Simulation summary

RPBE//rev-vdW-DF2 gives CHOH adsorbed on Ru(0001) precovered with 1.3 PhEt per nm² (1.59 nm² cell, PhEt: ethylbenzene) (remark: the same calculation in rev-vdW-DF2 missed its lab check on clean surfaces; an adsorbed state may be short-lived; the clean surface's cell may differ in width) a shift in adsorption energy vs. the clean surface (positive if weaker) of 0.37 eV.

RPBE//rev-vdW-DF2 predicts that Mo(N(CH3)2)4 adsorbed on Mo(110) precovered with 9.1 NH per nm² (1.75 nm² cell) (remark: the same calculation in rev-vdW-DF2 missed its lab check on clean surfaces; the layer rearranges into a higher form than its reference, and a lower one may exist; an adsorbed state may be short-lived) has a shift in adsorption energy vs. the clean surface (positive if weaker) of 3.24 eV.

RPBE//rev-vdW-DF2 gives HCO adsorbed on Rh(111) already carrying 4.0 C adatoms per square nanometre (surface cell area 1.01 nm²) (remark: the same calculation in rev-vdW-DF2 missed its lab check on clean surfaces; an adsorbed state may be short-lived) a shift in adsorption energy vs. the clean surface (positive if weaker) of 0.23 eV.